Computed values

Compound, System, Functional, Remark, Bond dissociation energy at 0 K [eV]
gas-phase dissociation Pd(allyl)F → PdF + allyl, -, ωB97M-V//ωB97X-D3(BJ), "not checked against measurements; unsure, as CCSD(T) disagrees", 2.53
gas-phase dissociation InMe2(tBu) → InMe(tBu) + CH3, -, ωB97M-V//ωB97X-D3(BJ), not checked against measurements, 2.68
gas-phase dissociation GaMe(SiMe3) → Ga(SiMe3) + CH3, -, CCSD(T)//ωB97X-D3(BJ), not checked against measurements, 1.77
the gas-phase dissociation NClBr → NBr + Cl, -, ωB97M-V//ωB97X-D3(BJ), not checked against measurements, 2.09
the gas-phase dissociation SnH2I2 → SnHI2 + H, -, CCSD(T)//ωB97X-D3(BJ), not checked against measurements, 2.93
the gas-phase dissociation HfHCl2 → HfCl2 + H, -, PBE0-D3(BJ)//ωB97X-D3(BJ), not checked against measurements, 3.01
the gas-phase dissociation MoCpBr → MoBr + Cp, -, r²SCAN-D4//ωB97X-D3(BJ), not checked against measurements, 3.55
unimolecular gas-phase decomposition of ZnF(NH2) to ZnF + NH2, -, PBE0-D3(BJ)//ωB97X-D3(BJ), not checked against measurements, 3.39
the gas-phase dissociation GaCl(NH2) → Ga(NH2) + Cl, -, PBE0-D3(BJ)//ωB97X-D3(BJ), not checked against measurements, 2.52
gas-phase dissociation BCpCl2 → BCpCl + Cl, -, CCSD(T)//ωB97X-D3(BJ), not checked against measurements, 5.10
dissociation of gaseous CuH into Cu and H atoms, -, ωB97M-V//ωB97X-D3(BJ), not checked against measurements, 2.76
gas-phase dissociation CH2SiMe3 → CH3Si(CH)(CH3)2 + H, parent molecule: trimethylsilylmethyl radical, r²SCAN-D4//ωB97X-D3(BJ), not checked against measurements, 4.29
cleavage of the CFClBr–Cl bond in gas-phase CFCl2Br, -, PBE0-D3(BJ)//ωB97X-D3(BJ), not checked against measurements, 3.09
the gas-phase dissociation NiCl2(NCMe) → NiCl2 + MeCN, NCMe: acetonitrile, B2GP-PLYP-D3(BJ)//ωB97X-D3(BJ), not checked against measurements, 1.00
gas-phase dissociation GaMe3(NH3) → GaMe3 + NH3, -, r²SCAN-D4//ωB97X-D3(BJ), not checked against measurements, 0.70
cleavage of the CFBrI–I bond in gas-phase CFBrI2, -, r²SCAN-D4//ωB97X-D3(BJ), not checked against measurements, 1.65